DFT results

| Compound | Symmetry | Case | Theory | Distance from the N atom to its nearest neighbour, P (charge +1) [Å] | Distance from the N atom to its nearest neighbour, P (charge 0) [Å] | Distance from the N atom to its nearest neighbour, P (charge -1) [Å] |
|---|---|---|---|---|---|---|
| indium aluminum phosphide InAlP2 | P-4m2 | point defect N_i | hybrid DFT (HSE06) | 1.58 | 1.66 | 1.71 |